Calculated properties

## EuTl2 (P63/mmc)
r²SCAN results
5d-projected electron count per Eu site in the occupied bands: 1.5
occupied Eu 5d band center relative to the Fermi level: -3.05 eV
4f-projected electron count per Eu site in the occupied bands: 6.9
occupied Eu 4f band center relative to the Fermi level: -0.47 eV
6s-projected electron count per Tl site in the occupied bands: 1.2
occupied Tl 6s band center relative to the Fermi level: -6.89 eV